DFT results

[r2SCAN+rVV10] Si(100)-(2×1), with one H on each dimer atom, PH3 adsorbed, 1.18 nm² cell (remark: not checked against measurements): E_ads of the molecule (negative = bound) = -0.20 eV
[RPBE on rescaled r2SCAN geometries] titanium nitride (TiN) (Fm-3m), unsupported (100) film with a thickness of 4.02 nm, made, 19-atomic-layer film with current flowing along [001] at 300 K (remark: not checked against measurements): ballistic conductance per unit width at E − E_F = -0.2 eV = 52.9 G₀/nm, ballistic conductance per unit width at E − E_F = -0.1 eV = 55.1 G₀/nm, ballistic conductance per unit width at E − E_F = +0.1 eV = 57.8 G₀/nm, ballistic conductance per unit width at E − E_F = +0.2 eV = 60.6 G₀/nm
[transition-state theory on ωB97M-V//r2SCAN+rVV10] amorphous SiO2 with 4.1 OH per nm², reaction O-H* + MoOCl4 → O-MoOCl3* + HCl at a full inhibitor layer of ethanol (bound by EtOH + OH* → C2H5O* + H2O; 3.4 per nm²), less one molecule per cell,, 1.45 nm² cell, gas at 10 Pa (remark: not checked against measurements; an unconfirmed saddle; one patch of a glass that a learned potential made; the slab has a lower form; with estimated vibrations): Arrhenius activation energy referenced to the adsorbed state at 400 °C = 1.02 eV, log10[k(400 °C)/s⁻¹] for the adsorbed precursor state reacting = 5.6, log10 of the backward rate constant (s⁻¹) at 400 °C = 9.2, lg of the reactive collision probability at the surface at 400 °C = -4.7
[RPBE on r2SCAN geometries] Ta interstitial in a-Cu50Ta50, relaxed from the largest voids, site-averaged (remark: the same calculation in r2SCAN missed its lab check; a learned potential made the glass; other atoms move most in some hops; single hops understate the barrier to diffusion): single-hop diffusion barrier, easiest hop = 1.19 eV
[transition-state theory on r2SCAN+rVV10] amorphous HfO2 with 6.7 OH per nm², reaction C4H9S* + H2 → BuSH + H* at a full inhibitor layer of butanethiol (bound by BuSH + OH* → C4H9S* + H2O; 3.3 per nm²), 1.19 nm² cell, gas at 10 Pa (remark: this method missed its lab check on layers' densities and losses; one patch of a glass that a learned potential made): log10 of the net rate per site in s⁻¹ at 150 °C, ignoring competing reactions = -19.4, log10 of the net rate per site in s⁻¹ at 250 °C, ignoring competing reactions = -15.2, log10 of the net rate per site in s⁻¹ at 350 °C, ignoring competing reactions = -12.3, log10 of the net rate per site in s⁻¹ at 450 °C, ignoring competing reactions = -10.2
[HSE06+rVV10 on r2SCAN+rVV10 geometries] Cd single atom on pristine 1T-phase ZrS2 monolayer, free-standing, adsorption site, 48-atom periodic sheet: energy of the highest occupied state referenced to the atom-side vacuum level = -5.58 eV, LUMO energy relative to the vacuum level on the atom's side = -4.94 eV
[r²SCAN] calcium aluminum germanide (Ca3Al2Ge2) (Immm), crystal structure from r²SCAN, cell edges a, b, c in order of increasing length: mean Fermi velocity v_F = 5.33 ×10⁵ m/s
[r2SCAN+rVV10] Fe-doped monoclinic ZrO2 (P21/c) with Fe on 18.8% of cation sites and charge-compensating vacancies on 4.69% of O sites, σ = 0, single SQS configuration, Zr26Fe6O61 (remark: an electronic state is unsure): effective coordination number of iron = 5.0, mean interatomic distance from Fe to its bonded neighbors = 1.997 Å, effective coordination number of zirconium = 6.5, mean interatomic distance from Zr to its bonded neighbors = 2.129 Å, effective coordination number of oxygen = 3.3, mean interatomic distance from O to its bonded neighbors = 2.105 Å
[LAK on r2SCAN geometries] amorphous InGaZnO4 (cooled at 270 K/ps), In atom (bonded to 5 O; 3.78 Å from the defect) at interstitial H (charge -1; as H on metal; nearest metals In at 1.7 Å, Zn at 3.0 Å, Ga at 3.2 Å, Zn at 3.4 Å and Zn at 3.5 Å) (remark: such values missed their lab check, which had only other elements; a learned potential made the glass; usually not the lowest form at this charge): ¹¹⁵In quadrupole coupling C_Q (eQV_zz/h) = -231 MHz
[r2SCAN+rVV10] monoclinic (P21/c) Hf0.5Zr0.5O2 with Y on 6.25% of the cation sites and compensating vacancies on 1.56% of the O sites, clamped to the polar phase's (001) plane at 0% biaxial strain, in its own lowest orientation, one quasi-random Hf15Zr15Y2O63 cell: cell volume per cation = 34.83 Å3, average in-plane stress (positive = tensile, negative = compressive) = -1.2 GPa
[r2SCAN+rVV10] freestanding ZrO2 membrane with (001) faces and 6 cation layers, derived from the polar oIII polymorph (Pca2_1), c-axis polarization, 27 Å² cell, 2 H2O added to each surface, 1 H⁺ relocated from the positively poled to the negatively poled surface (remark: not checked against measurements): mean nearest-neighbor cation–anion distance in cation layer 1 from the polarization's positive face = 2.147 Å, mean nearest-neighbor cation–anion distance in cation layer 2 from the polarization's positive face = 2.150 Å, mean nearest-neighbor cation–anion distance in cation layer 3 from the polarization's positive face = 2.148 Å, mean nearest-neighbor cation–anion distance in cation layer 4 from the polarization's positive face = 2.147 Å, mean nearest-neighbor cation–anion distance in cation layer 5 from the polarization's positive face = 2.148 Å, mean nearest-neighbor cation–anion distance in cation layer 6 from the polarization's positive face = 2.146 Å
[HSE06-D3(BJ)//r2SCAN+rVV10] a-Al2O3 slab with 7.2 surface OH per nm², reaction HexSH → C6H13S* + H* (by S-H scission; HexSH = hexanethiol), 1.11 nm² supercell (remark: not checked against measurements; one patch of a glass that a learned potential made; the slab has a lower form): energy of the adsorbed products relative to the separated reactants = -0.85 eV